{"formula": "gas-phase reaction [Cd(NEtMe)2]2 → 2 Cd(NEtMe)2", "xc": "r2SCAN-D4//PBE0-D3(BJ)", "remark": "not checked against measurements", "dissociation enthalpy at 298 K [kJ/mol]": 141.8}
{"formula": "gas-phase reaction [LuCl3]2 → 2 LuCl3", "xc": "CCSD(T)//PBE0-D3(BJ)", "remark": "not checked against measurements", "dissociation enthalpy at 298 K [kJ/mol]": 226.8}
{"formula": "gas-phase reaction [InCl2(SH)]2 → 2 InCl2(SH)", "xc": "CCSD(T)//PBE0-D3(BJ)", "remark": "not checked against measurements", "dissociation enthalpy at 298 K [kJ/mol]": 139.9}
{"formula": "gas-phase reaction [Sr(OMe)2]2 → 2 Sr(OMe)2", "xc": "ωB97M-V//PBE0-D3(BJ)", "remark": "not checked against measurements", "dissociation enthalpy at 298 K [kJ/mol]": 231.8, "Gibbs energy of reaction at 298 K and 1 bar [kJ/mol]": 177, "Gibbs energy of reaction at 500 K and 1 bar [kJ/mol]": 136, "Gibbs energy of reaction at 700 K and 1 bar [kJ/mol]": 94}
{"formula": "the gas-phase reaction [La(NHMe)3]2 → 2 La(NHMe)3", "xc": "r2SCAN-D4//PBE0-D3(BJ)", "remark": "not checked against measurements", "dissociation enthalpy at 298 K [kJ/mol]": 183.9}
{"formula": "gas-phase reaction [BPh3]2 → 2 BPh3", "xc": "ωB97M-V//PBE0-D3(BJ)", "remark": "not checked against measurements; the dimer is a loose pair", "dissociation enthalpy at 298 K [kJ/mol]": 59.4, "Gibbs energy of reaction at 298 K and 1 bar [kJ/mol]": 0.0, "Gibbs energy of reaction at 500 K and 1 bar [kJ/mol]": -44, "Gibbs energy of reaction at 700 K and 1 bar [kJ/mol]": -88}
{"formula": "gas-phase reaction Nb2(CH3O)10 → 2 Nb(CH3O)5", "xc": "rev-vdW-DF2//PBE0-D3(BJ)", "remark": "not checked against measurements", "dissociation enthalpy at 298 K [kJ/mol]": 122.3}
{"formula": "gas-phase reaction [Sr(OEt)2]2 → 2 Sr(OEt)2", "xc": "r2SCAN-D4//PBE0-D3(BJ)", "remark": "not checked against measurements", "dissociation enthalpy at 298 K [kJ/mol]": 239.0}
{"formula": "gas-phase reaction [Ga(NHMe)3]2 → 2 Ga(NHMe)3", "xc": "ωB97M(2)//PBE0-D3(BJ)", "remark": "not checked against measurements", "dissociation enthalpy at 298 K [kJ/mol]": 167.3}
{"formula": "gas-phase reaction [YMe3]2 → 2 YMe3", "xc": "PBE0-D3(BJ)", "remark": "not checked against measurements", "dissociation enthalpy at 298 K [kJ/mol]": 223.6, "reaction entropy at 298 K and 1 bar [J/(mol K)]": 200}
{"formula": "gas-phase reaction [Sn(OEt)2]2 → 2 Sn(OEt)2", "xc": "ωB97M-V//PBE0-D3(BJ)", "remark": "not checked against measurements", "dissociation enthalpy at 298 K [kJ/mol]": 175.9, "Gibbs energy of reaction at 298 K and 1 bar [kJ/mol]": 116, "Gibbs energy of reaction at 500 K and 1 bar [kJ/mol]": 74, "Gibbs energy of reaction at 700 K and 1 bar [kJ/mol]": 33}
{"formula": "gas-phase reaction [AlMe2(NEtMe)]2 → 2 AlMe2(NEtMe)", "xc": "ωB97M-V//PBE0-D3(BJ)", "remark": "not checked against measurements", "dissociation enthalpy at 298 K [kJ/mol]": 234.0, "Gibbs energy of reaction at 298 K and 1 bar [kJ/mol]": 160, "Gibbs energy of reaction at 500 K and 1 bar [kJ/mol]": 114, "Gibbs energy of reaction at 700 K and 1 bar [kJ/mol]": 70}
{"formula": "gas-phase reaction [ZnCl(OAc)]2 → 2 ZnCl(OAc)", "xc": "CCSD(T)//PBE0-D3(BJ)", "remark": "not checked against measurements", "dissociation enthalpy at 298 K [kJ/mol]": 115.1}
{"formula": "gas-phase reaction [Mg(OSiMe3)2]2 → 2 Mg(OSiMe3)2", "xc": "ωB97M-V//PBE0-D3(BJ)", "remark": "not checked against measurements", "dissociation enthalpy at 298 K [kJ/mol]": 273.1, "Gibbs energy of reaction at 298 K and 1 bar [kJ/mol]": 210, "Gibbs energy of reaction at 500 K and 1 bar [kJ/mol]": 164, "Gibbs energy of reaction at 700 K and 1 bar [kJ/mol]": 119}
{"formula": "the gas-phase reaction Mo2Br8 → 2 MoBr4", "xc": "r2SCAN-D4//PBE0-D3(BJ)", "remark": "not checked against measurements; a ground state's spin is unsure", "dissociation enthalpy at 298 K [kJ/mol]": 29.1}
{"formula": "gas-phase reaction Ru2F10 → 2 RuF5", "xc": "r2SCAN+rVV10//PBE0-D3(BJ)", "remark": "not checked against measurements; a ground state's spin is unsure", "dissociation enthalpy at 298 K [kJ/mol]": 204.0}
{"formula": "gas-phase reaction [ZnMe2]2 → 2 ZnMe2", "xc": "PBE0-D3(BJ)", "remark": "not checked against measurements; the dimer is a loose pair", "dissociation enthalpy at 298 K [kJ/mol]": 9.6, "reaction entropy at 298 K and 1 bar [J/(mol K)]": 118}
{"formula": "gas-phase reaction Mo2Cl10 → 2 MoCl5", "xc": "r2SCAN-D4//PBE0-D3(BJ)", "remark": "not checked against measurements; a ground state's spin is unsure", "dissociation enthalpy at 298 K [kJ/mol]": 51.9}
{"formula": "the gas-phase reaction [Ta(OEt)5]2 → 2 Ta(OEt)5", "xc": "ωB97M-V//PBE0-D3(BJ)", "remark": "not checked against measurements", "dissociation enthalpy at 298 K [kJ/mol]": 175.7, "Gibbs energy of reaction at 298 K and 1 bar [kJ/mol]": 102, "Gibbs energy of reaction at 500 K and 1 bar [kJ/mol]": 52, "Gibbs energy of reaction at 700 K and 1 bar [kJ/mol]": 4}
{"formula": "gas-phase reaction [Al(NCO)3]2 → 2 Al(NCO)3", "xc": "ωB97M(2)//PBE0-D3(BJ)", "remark": "not checked against measurements", "dissociation enthalpy at 298 K [kJ/mol]": 195.6}
{"formula": "the gas-phase reaction [TiF4]2 → 2 TiF4", "xc": "CCSD(T)//PBE0-D3(BJ)", "remark": "not checked against measurements", "dissociation enthalpy at 298 K [kJ/mol]": 47.5}
{"formula": "gas-phase reaction [Zn(acac)2]2 → 2 Zn(acac)2", "case": "acac: acetylacetonato", "xc": "ωB97M-V//PBE0-D3(BJ)", "remark": "not checked against measurements; the dimer is a loose pair", "dissociation enthalpy at 298 K [kJ/mol]": 60.1, "Gibbs energy of reaction at 298 K and 1 bar [kJ/mol]": 0.0, "Gibbs energy of reaction at 500 K and 1 bar [kJ/mol]": -43, "Gibbs energy of reaction at 700 K and 1 bar [kJ/mol]": -86}
{"formula": "the gas-phase reaction [Al(NEtMe)3]2 → 2 Al(NEtMe)3", "xc": "r2SCAN-D4//PBE0-D3(BJ)", "remark": "not checked against measurements", "dissociation enthalpy at 298 K [kJ/mol]": 202.7}
{"formula": "the gas-phase reaction [Al(nPr)3]2 → 2 Al(nPr)3", "xc": "PBE0-D3(BJ)", "dissociation enthalpy at 298 K [kJ/mol]": 90.7, "reaction entropy at 298 K and 1 bar [J/(mol K)]": 191}
{"formula": "gas-phase reaction [GaMe2(NMe2)]2 → 2 GaMe2(NMe2)", "xc": "ωB97M-V//PBE0-D3(BJ)", "remark": "not checked against measurements", "dissociation enthalpy at 298 K [kJ/mol]": 188.3, "Gibbs energy of reaction at 298 K and 1 bar [kJ/mol]": 122, "Gibbs energy of reaction at 500 K and 1 bar [kJ/mol]": 80, "Gibbs energy of reaction at 700 K and 1 bar [kJ/mol]": 40}
{"formula": "gas-phase reaction Al2(C2H5)6 → 2 Al(C2H5)3", "xc": "r2SCAN-D4//PBE0-D3(BJ)", "remark": "not checked against measurements", "dissociation enthalpy at 298 K [kJ/mol]": 101.7}
{"formula": "the gas-phase reaction [AlMe2Et]2 → 2 AlMe2Et", "xc": "PBE0-D3(BJ)", "dissociation enthalpy at 298 K [kJ/mol]": 100.1, "reaction entropy at 298 K and 1 bar [J/(mol K)]": 251}
{"formula": "the gas-phase reaction [GaBr]2 → 2 GaBr", "xc": "CCSD(T)//PBE0-D3(BJ)", "dissociation enthalpy at 298 K [kJ/mol]": 59.5}
{"formula": "the gas-phase reaction Mo2Cl8 → 2 MoCl4", "xc": "RPBE//PBE0-D3(BJ)", "remark": "not checked against measurements; a ground state's spin is unsure", "dissociation enthalpy at 298 K [kJ/mol]": -21.7}
{"formula": "gas-phase reaction [InEt3]2 → 2 InEt3", "xc": "CCSD(T)//PBE0-D3(BJ)", "remark": "the dimer is a loose pair", "dissociation enthalpy at 298 K [kJ/mol]": 49.7}
{"formula": "the gas-phase reaction [Bi(OiPr)3]2 → 2 Bi(OiPr)3", "xc": "r2SCAN-D4//PBE0-D3(BJ)", "remark": "not checked against measurements", "dissociation enthalpy at 298 K [kJ/mol]": 79.4}
{"formula": "the gas-phase reaction [Ga(OSiMe3)3]2 → 2 Ga(OSiMe3)3", "xc": "PBE0-D3(BJ)", "remark": "not checked against measurements", "dissociation enthalpy at 298 K [kJ/mol]": 246.0, "reaction entropy at 298 K and 1 bar [J/(mol K)]": 242}